Simulation summary

formula & symmetry & system & method & remark & result \\
\hline
H-terminated Si(100)-(2×1) (one H per dimer atom) & - & band of the bend of CH bonded to two C (mixed with the C-C stretch of CH bonded to two C; the 3rd highest in wavenumber of 7 such; 2 modes per cell) at the reacting site after the step Si-H* + CoCp2 → Si-C5H5* + CoH(C5H5), 1.2 nm² cell & rev-vdW-DF2 & the product may have lower forms & ω$_{harm}$ (intensity-weighted mean) 1072 cm-1 \\
free-standing TiO$_{2}$(110) thin film (rutile, P42/mnm, 6 cation layers) & - & 2×1 cell, bare, doped with 1 Be for Ti and 1 O vacancy per 38 Å² cell, dopants in the second cation layer & LDA on r2SCAN+rVV10 geometries & not checked against measurements & solution energy (taking up wurtzite BeO and giving off rutile TiO2) 2.309 eV per Be; dopant-induced shift in the vacuum-level step ΔE$_{vac}$ (dopant side minus far side) 0.07 eV \\
amorphous In-Ga oxide (In:Ga = 2:1) & - & Ga atom (bonded to 5 O; 3.31 Å from the defect) at interstitial H (charge +1; as a hydroxyl; nearest metals In at 2.5 Å, In at 2.6 Å, In at 2.8 Å, Ga at 2.9 Å and In at 3.0 Å) & r²SCAN & not checked against measurements; a learned potential made the glass; includes a lasting rearrangement of the glass; without the cell's charged background, about 0.2 eV higher per unit of positive charge; with the core hole its sign may differ & initial-state ΔBE(Ga 1s) vs. the Ga mean in the defect-free film -0.03 eV; Ga 1s binding energy shift in the initial-state approximation, relative to the same atom without the defect -0.03 eV \\
the aqueous cleavage of the Al-N bond of Al(OH)2(H2O)-NH2 (a cluster model of AlN) by acid hydrolysis with H3O⁺ & - & 3 further explicit waters, etchant at 1 mol/L, hydrolysis & r2SCAN-D4/SMD//B3LYP-D4 & this method missed its lab check; includes the metal's uptake of water; the metal may hold too few waters & G(reactant complex) − G(separated reactants) at 25 °C -13.2 kJ/mol; free-energy level of the transition state relative to the separated reactants, Al-N bond scission with H transfer, 25 °C 25.7 kJ/mol; free energy of the product complex with respect to the isolated reactants at 25 °C -33.5 kJ/mol \\
V_N carrying 2 extra H atoms near the Si$_{3}$N$_{4}$ interface with the polar faces of GaN & - & 1.4 Å into the amorphous Si3N4 from interface 2, the N face, (000-1), of GaN against Si3N4 & HSE06 & one site in one model; the passivant doesn't stay bonded at the defect; this method missed its lab check & thermodynamic charge transition level ε(+3/+1) referenced to the GaN valence band maximum 1.69 eV \\
HfSiO4 & I41/amd & N on O's site next to N on O's site, charge +1, spin 1/2, about C1 symmetry, nucleus: Hf with 6 O at 2.04 to 2.40 Å and 2 N at 2.14 to 2.25 Å, 2.14 Å from the atom with the most spin & DD-PBE0 on HSE06 geometries & a lower, rearranged state exists; the isotropic part lacks core polarization & ¹⁷⁷Hf Fermi contact hyperfine interaction -13.5 MHz; ¹⁷⁷Hf anisotropic hyperfine parameter b (A∥ = a + 2b) 2.39 MHz \\
gas-phase dissociative electron attachment e⁻ + W(O)Et4 → W(O)Et3⁻ + C2H5 & - & - & B2GP-PLYP-D3(BJ)//ωB97X-D3(BJ) & not checked against measurements & thermochemical onset at 0 K 1.20 eV \\
gas-phase reaction GaMe2(NiPr2) → GaHMe2 + iPrN=CMe2 & - & - & PBE0-D3(BJ) & not checked against measurements & single-step entropy of activation, ΔS‡, at 298 K and 1 bar -5 J/(mol K) \\
diamond (C) & - & substitutional In atom, charge +1, spin 1, about C3v symmetry, nucleus: C with 4 C at 1.51 to 1.55 Å, 2.27 Å from the atom with the most spin, mean of 3 alike & HSE06 & - & A(¹³C) principal value (smallest in magnitude) 7.44 MHz; ¹³C hyperfine tensor eigenvalue with the second-largest absolute value 7.58 MHz; largest-magnitude principal value of the ¹³C hyperfine tensor 14.5 MHz; core-polarization contribution to the ¹³C isotropic hyperfine coupling constant -2.27 MHz \\
Si$_{3}$Ge (P-4m2) with a substitutional Tl concentration of 7.5×10²⁰/cm³ (6.25% of Ge lattice sites) & - & ordered alloy, periodic array of neutral dopants, at the undoped r2SCAN lattice, no spin-orbit coupling & LAK on r2SCAN geometries & not checked against measurements & unfolded-band spectral weight at k$_{F}$ 67 %; thallium admixture in the band at the Fermi energy 11 %; pre-doping band weight on the replaced atom at E$_{F}$ 2.1 % \\
non-crystalline In–Ga–Zn oxide with [In]:[Ga]:[Zn] = 1:1:2 & - & O atom (of those within 4 Å) whose 1s level changes most at an O vacancy holding one H (charge -1; with two electrons trapped on metals) & LAK ΔSCF on r2SCAN geometries & not checked against measurements; a learned potential made the glass; without the cell's charged background, about 0.2 eV higher per unit of positive charge; most sites may ionize in a larger cell; some sites include a lasting rearrangement of the glass; most sites are probably less stable than at charge +1 & ΔE$_{B}$(O 1s) relative to the O average in the defect-free film (mean of 29 sites) -0.31 eV; ΔBE(O 1s) relative to the O mean in the defect-free film (min of 29 sites) -1.41 eV; E$_{b}$(O 1s, highest of 29 sites) − E$_{b}$(O 1s, defect-free film mean) 0.90 eV; ΔBE(O 1s) vs. the defect-free film's O mean, avg. of the 3 sites bonded to 1 Ga + 2 Zn 0.14 eV; ΔBE(O 1s) vs. the defect-free film's O mean, avg. of the 3 sites bonded to 1 Ga + 3 Zn 0.50 eV; O 1s XPS binding-energy shift from the element's average in the defect-free film (mean over the 3 sites with a bonding environment of 1 In, 1 Ga and 2 Zn) 0.14 eV \\
HfZrO$_{4}$ & Pc & Ge substituting for Hf, net spin 1 μB at charge -1 and 0 μB at charge -2 & HSE06 & one charge is never the lowest (negative U); the host also self-traps holes; such energies were too low in their lab check & vertical emission energy for radiative hole capture at charge state -2 2.32 eV; vertical photoionization energy for hole emission from charge state -1 4.85 eV \\
bixbyite In$_{2}$O$_{3}$ & Ia$\bar{3}$ & defect pair of Ti substituting for In and the In vacancy, on the In site with 6 O neighbours at a mean 2.18 Å and the In site with 6 O neighbours at a mean 2.19 Å, net spin 1 μB at charge +1 and 0 μB at charge 0 & HSE06 & one charge is never the lowest (negative U); such values missed their lab check & reorganization energy in charge state +1, from the optimized geometry of charge state 0 1.42 eV; electron–phonon coupling strength (Huang–Rhys factor) in charge state +1, from the geometry of charge state 0 42; effective vibrational energy ħΩ of the charge +1 state along the +1/0 configuration coordinate 31 meV; reorganization energy in charge state 0, from the optimized geometry of charge state +1 1.46 eV; electron–phonon coupling strength (Huang–Rhys factor) in charge state 0, from the geometry of charge state +1 45; effective vibrational energy ħΩ of the charge 0 state along the +1/0 configuration coordinate 30 meV \\
fluorinated bixbyite Y2O3(111), with 3.1 bridging F per nm² & - & surface O atom (bonded to H and 3 Y; 0.5 Å below the adsorbate-free surface's top heavy atom) beside reacted EtSH (split into C2H5S (on Y) and H (on O)), coverage 0.52 per nm² & r2SCAN+rVV10 & other products may be lower & r(O-H) 0.96 Å; shortest O-Y bond distance 2.38 Å; longest O–Y bond length 2.47 Å \\
Ru(0001) with a (2×2) O adlayer at quarter-monolayer coverage in hcp hollows & - & band of the C-H stretch of CH3 bonded to C (the lower in wavenumber of 2 such; one mode per cell) at the reacting site after the step ZnEt2 → ZnEt* + Et*, 1.0 nm² cell & PBEsol & not checked against measurements; the product may have lower forms & absolute IR intensity A per cell (E-field perpendicular to the surface) 5.8 km/mol \\
acetylacetone (enol) adsorbed on bare 4H-SiC(11-20) & - & coverage 0.93 per nm², intact & ωB97M-V//r2SCAN+rVV10 & the same calculation in r2SCAN+rVV10 missed its lab check; at best metastable, as a reacted form is lower in r2SCAN+rVV10 & energy of adsorption, negative when adsorption is favorable -4.16 eV \\
unpassivated clean InN(11$\bar{2}$0) surface & - & reaction SiH4(g) → SiH3* + H* (dissociative adsorption; SiH3 goes to the N atom and H to the In atom) at two bonded surface atoms (bare In and bare N), 1.40 nm² cell & r2SCAN+rVV10 & - & zero-point correction to ΔE$_{rxn}$, from the separated reactants to the product 0.03 eV \\
GaAs & F-43m & cleavage through a sheet of interstitial H in the (110) plane, 4.4 H per nm² or 1 per primitive cell of the plane, neutral cell, cut between atomic planes 2.00 Å apart, with Ga and As outermost on both sides, with H on the relaxed surface after cleaving & r²SCAN & - & net Bader charge of hydrogen -0.32 e; d$_{min}$(H-Ga) 1.548 Å; height h_H above the highest host surface atom 1.24 Å; μ(H) 0.00 μ_B \\
(111)-oriented aluminum with 7.3 × 10¹⁴ oxygen atoms/cm² added to its bare surface & - & recoil ejection of Al from the surface, kick along the outward normal to the Al atom, which has 8 Al-Al and 2 Al-O bonds to the surface and lies 0.70 Å below the highest atom, 0.83 nm² cell at 0 K & r2SCAN molecular dynamics & this method missed its lab check on differences between elements' cohesive energies & critical recoil energy 6.89 eV; threshold recoil energy divided by the unrelaxed removal energy 1.09 \\
exit-channel complex of the gas-phase WBr5 + SiH(CH3)3 → WHBr4 + SiBr(CH3)3 ligand exchange & - & S = 1/2 & ωB97X-D3(BJ) & - & Si-Br internuclear distance for the bond formed in going from reactants to products 2.29 Å; Mayer bond order for the silicon–bromine bond established in the course of the reaction 0.90 \\
Ni$_{2}$Al$_{3}$ & P$\bar{3}$m1 & N interstitial, another low site, N next to 4 Al and 1 Ni, 1.58 Å from the nearest ideal Ni site & PBEsol on rescaled r2SCAN geometries & not checked against measurements; the lowest interstitial has a host atom off its site, which may take a high barrier to reach & relative energy above the r2SCAN lowest-energy site, where N has 4 Al nearest neighbors and host Ni atoms are relaxed off their lattice sites, no ZPE 0.04 eV \\
bare GaN(10-10) & - & C atom (bonded to H, 2 C and Ru; C-C 1.42 to 1.43 Å, C-Ru 2.13 Å; one of 7 alike) of intact adsorbed RuCp2, coverage 1.01 per nm² & r2SCAN+rVV10 & partly dissociated, with a bond stretched by over 18% & r(C-H) 1.08 Å; vertical distance above the highest heavy atom of the adsorbate-free surface 3.6 Å \\
monoclinic HfO$_{2}$ & - & defect pair of C substituting for O and the O vacancy, on the O site with 4 Hf neighbours at a mean 2.20 Å and the O site with 3 Hf neighbours at a mean 2.08 Å, net spin 1 μB at charge +3 and 0 μB at charge +2, in a metastable form at charge +3 & HISS & it has rearranged away from the named sites; one charge is never the lowest (negative U); the host also self-traps holes; such values missed their lab check & vertical emission energy for radiative hole capture at charge state +2 1.58 eV; vertical photoionization energy for hole emission from charge state +3 3.77 eV \\
monoclinic ZrO$_{2}$ & - & defect pair of Si substituting for Zr and Si substituting for Zr, charge -1, spin 1/2, about C1 symmetry, nucleus: Zr with 7 O at 2.08 to 2.46 Å, with the most spin & r2SCAN on HSE06 geometries & hardly checked against measurements for such a metal; this charge is never the stable one; the orbital term is left out, and may be large; the isotropic part lacks core polarization; in a test radical the isotropic part was over 25% off the all-electron value & b(⁹¹Zr) (axial hf coupling, A∥ = a + 2b) -8.66 MHz \\
bare rutile TiO2(110) & - & C atom (in CH3; bonded to 3 H, and to Ti of the surface) of the adsorbed product of the step AlMe3 → AlMe2* + Me*, coverage 0.87 per nm² & r2SCAN on r2SCAN+rVV10 geometries & the product may have lower forms & ground-state partial charge on C from Bader analysis -0.46 e; Q$_{Bader}$ of C (final state, incl. core-hole charge) -1.24 e; Bader electrons gained by the adsorbate upon core-hole creation (overestimates the charge transfer) 0.42 \\
amorphous gallium-zinc oxide (1:1 Ga:Zn) & - & O atom (bonded to 1 Ga and 3 Zn at 1.87 to 2.14 Å), defect-free, quenched sample 3 & LAK on r2SCAN geometries & such values missed their lab check; a learned potential made the glass & electric quadrupole coupling constant C_Q of the O-17 nucleus 2.83 MHz \\
TiB2 & P6/mmm & K migration by the vacancy mechanism, on Ti's site, paired with a vacancy of Ti & optB86b-vdW on r2SCAN geometries & the same calculation in r2SCAN missed its lab check; may not be converged with the cell's size & extrinsic diffusion activation energy (fixed vacancy concentration) 5.27 eV \\
Nb$_{2}$O$_{5}$ with an amorphous structure & - & reaction Nb-O + HBr → Nb-Br + H-O of one molecule with one Nb-O bond, at one 1.94 Å bond picked as typical, with the attacked Nb bonded to 7 O, and the leaving O to 2 Nb at an angle of 166° to the bond & r2SCAN+rVV10 & barely checked against measurements; a learned potential made the glass; probably about 0.2 eV too low, to judge by coupled cluster on molecules; the search is unsure in glasses with a metal; the attacked bond doesn't fully break & energy of the activated complex relative to the free gas and the bare glass 1.06 eV; E$_{act}$ with respect to the molecule's most favorable state next to the bond 0.18 eV \\
adsorbate-free Rh(111) & - & band of the symmetric C-H stretch of CH3 bonded to C (the lower in wavenumber of 2 such; one mode per cell) at the reacting site after the step ZnEt2 → ZnEt* + Et*, 1.0 nm² cell & r2SCAN+rVV10 & the product may have lower forms & avg. bond length (stretching bonds) 1.103 Å; bond-projected interatomic force constant in Cartesian coordinates 27.1 eV/Å² \\
SnF4(001) & - & reaction Sn* + F* + Htfac(g) → Sn(tfac)* + HF(g) (tfac = trifluoroacetylacetonate) at a top Sn atom (originally bonded to 6 F), 1.65 nm² cell & ωB97M-V//r2SCAN+rVV10 & not checked against measurements & ligand-uptake reaction energy -0.35 eV \\
non-crystalline In–Ga–Zn oxide with [In]:[Ga]:[Zn] = 1:3:2 & - & O atom (bonded to 1 Ga and 2 Zn; 2.60 Å from the defect) at interstitial H (charge -1; as a hydroxyl; nearest metals Ga at 2.4 Å, Ga at 2.7 Å, Ga at 2.7 Å, Zn at 2.7 Å and Zn at 2.7 Å) & HSE06 on r2SCAN geometries & such values missed their lab check; a learned potential made the glass; metals trap two of the electrons, and in HSE06 such forms are almost never as stable as charge +1; includes a lasting rearrangement of the glass & electric quadrupole coupling constant C_Q of the O-17 nucleus 5.06 MHz \\
gaseous In2(dmae)2(Me)4 in the saturated vapor over solid In2(dmae)2(Me)4 & - & molecular crystal, space group Pna21 & rev-vdW-DF2 & this method missed its lab check on differences between like compounds; melting and decomposition are ignored; this method overstates metal-organics' vapor pressures, on average over tenfold; this functional's sublimation energies depend on the pseudopotentials & mol. frac. at temp. where VP is 1 Torr 1 \\